DFT results

rhombohedral W4CoAg (No. 166) by DFT-PBEsol -> density of states within about 0.2 eV of the Fermi energy 1.004 states/eV per atom, spin polarization around the Fermi energy -3.26 %, largest on-site spin moment 0.269 Bohr magnetons